Computed values

bare Ru(0001) surface, reaction Hf(MeCp)2Me(OMe) → C14H19HfO* + H* (by C-H scission; Hf(MeCp)2Me(OMe) = methoxo(methyl)bis(methylcyclopentadienyl)hafnium) at a full inhibitor layer of trimethoxy(propyl)silane (bound by Si(nPr)(OMe)3 → SiC6H15O3* + ½ H2; 1.9 per nm²), less one molecule per cell,, cell footprint 1.57 nm², gas pressure set to 10 Pa
functional: transition-state theory on r2SCAN+rVV10
remark: not checked against measurements; an unconfirmed saddle; assumes that the H is carried off; other bonds change too; with estimated vibrations
log10 of the net rate per site in s⁻¹, ignoring competing reactions (150 °C): 3.9
log10 of the net rate per site in s⁻¹, ignoring competing reactions (250 °C): 4.1
log10 of the net rate per site in s⁻¹, ignoring competing reactions (350 °C): 4.0

OH-terminated amorphous Al2O3 (7.2 OH nm⁻²), reaction O-H* + benzaldehyde → O-(benzaldehyde·H)*, cell footprint 1.11 nm², gas pressure set to 10 Pa
functional: transition-state theory on r2SCAN+rVV10
remark: this method missed its lab check on sticking probabilities; a higher saddle may lie on the way; no saddle was found; one patch of a glass that a learned potential made; other bonds change too; the path is probably at a poor site; the product can fall back, so it assumes a further step that takes 1 s; the slab has a lower form
log10 of the net rate per site in s⁻¹, ignoring competing reactions (150 °C): -5.7
log10 of the net rate per site in s⁻¹, ignoring competing reactions (250 °C): -7.5
log10 of the net rate per site in s⁻¹, ignoring competing reactions (350 °C): -8.8
log10 of the net rate per site in s⁻¹, ignoring competing reactions (450 °C): -9.7